DFT results

formula & space group & case & functional & remark & result \\
\hline
rhombohedral yttrium oxide fluoride & R$\bar{3}$m & W$_{Y}$ & DFT (r2SCAN) & - & nearest-neighbour W–O distance, charge state -2 2.04 Å; displacement of W from the lattice site in charge state -2 1.06 Å; nearest-neighbour W–O distance, charge state -3 1.97 Å; displacement of W from the lattice site in charge state -3 0.58 Å; nearest-neighbour W–O distance, charge state -4 2.05 Å; displacement of W from the lattice site in charge state -4 0.61 Å \\
hafnium zirconate & P$\bar{1}$ & W$_{Zr}$, ordered phase of the alloy & DD-RSH-CAM & - & nearest-neighbour W–O distance, charge state -1 2.05 Å; displacement of W from the lattice site in charge state -1 0.10 Å; nearest-neighbour W–O distance, charge state -2 2.02 Å; displacement of W from the lattice site in charge state -2 0.22 Å \\
rhombohedral LN & R3c & W$_{Li}$ & DD-RSH-CAM & - & nearest-neighbour W–O distance, charge state +5 1.82 Å; displacement of W from the lattice site in charge state +5 0.12 Å; nearest-neighbour W–O distance, charge state +4 1.82 Å; displacement of W from the lattice site in charge state +4 0.14 Å; nearest-neighbour W–O distance, charge state +3 1.95 Å; displacement of W from the lattice site in charge state +3 0.16 Å \\
hafnium dioxide & Pca2$_{1}$ & W$_{i}$ & DD-RSH-CAM & - & nearest-neighbour W–O distance, charge state 0 2.09 Å \\
monoclinic ZrO2 & P21/c & W on Zr's site & DD-RSH-CAM & - & nearest-neighbour W–O distance, charge state -1 2.04 Å; displacement of W from the lattice site in charge state -1 0.10 Å; nearest-neighbour W–O distance, charge state -2 2.11 Å; displacement of W from the lattice site in charge state -2 0.18 Å \\
rutile titania & - & W$_{i}$ & DD-RSH-CAM & this charge state isn't settled & nearest-neighbour W–O distance, charge state +1 2.00 Å; nearest-neighbour W–O distance, charge state 0 2.00 Å \\
α-Ga2O3 & R-3c & W on Ga's site & DFT (r2SCAN) & - & nearest-neighbour W–O distance, charge state +3 1.84 Å; displacement of W from the lattice site in charge state +3 0.07 Å; nearest-neighbour W–O distance, charge state +2 1.84 Å; displacement of W from the lattice site in charge state +2 0.08 Å; nearest-neighbour W–O distance, charge state +1 1.99 Å; displacement of W from the lattice site in charge state +1 0.06 Å \\
tetragonal barium titanium oxide & - & W$_{i}$ & DD-RSH-CAM & the perfect host is probably unstable at 0 K; the guest may have taken a host atom's site; this charge state isn't settled & nearest-neighbour W–O distance, charge state +6 1.78 Å; nearest-neighbour W–O distance, charge state +5 1.82 Å; nearest-neighbour W–O distance, charge state +3 1.84 Å \\
tetragonal lead titanium oxide & P4mm & W$_{Pb}$ & DD-RSH-CAM & this charge state isn't settled & nearest-neighbour W–O distance, charge state +4 1.92 Å; displacement of W from the lattice site in charge state +4 0.49 Å; nearest-neighbour W–O distance, charge state +3 2.04 Å; displacement of W from the lattice site in charge state +3 0.24 Å; nearest-neighbour W–O distance, charge state +2 1.96 Å; displacement of W from the lattice site in charge state +2 0.54 Å \\
ZrSiO4 & I41/amd & interstitial W & DFT (r2SCAN) & - & nearest-neighbour W–O distance, charge state +6 1.76 Å; nearest-neighbour W–O distance, charge state +5 1.77 Å; nearest-neighbour W–O distance, charge state +2 2.09 Å; nearest-neighbour W–O distance, charge state +1 2.15 Å; nearest-neighbour W–O distance, charge state 0 2.14 Å; nearest-neighbour W–O distance, charge state -1 2.15 Å \\
IGZO & R3m & W$_{Zn}$ & hybrid DFT (HSE06) & this charge state isn't settled & nearest-neighbour W–O distance, charge state +4 1.79 Å; displacement of W from the lattice site in charge state +4 0.02 Å; nearest-neighbour W–O distance, charge state +3 1.82 Å; displacement of W from the lattice site in charge state +3 0.11 Å; nearest-neighbour W–O distance, charge state +2 1.92 Å; displacement of W from the lattice site in charge state +2 0.15 Å \\
YAG (yttrium aluminum garnet) & - & W$_{Al}$, 16a site, CN = 6 (O), d$_{avg}$ = 1.92 Å & DD-RSH-CAM & - & nearest-neighbour W–O distance, charge state +3 1.89 Å; displacement of W from the lattice site in charge state +3 0.00 Å; nearest-neighbour W–O distance, charge state +2 1.91 Å; displacement of W from the lattice site in charge state +2 0.00 Å; nearest-neighbour W–O distance, charge state +1 1.99 Å; displacement of W from the lattice site in charge state +1 0.00 Å \\